First-principles data

According to r2SCAN0, YPtF7 (space group P21) has an ε∞ of 2.39, a lowest zone-centre optical mode frequency of 66 cm^-1 and an ω_max(Γ) with LO–TO splitting of 700 cm^-1.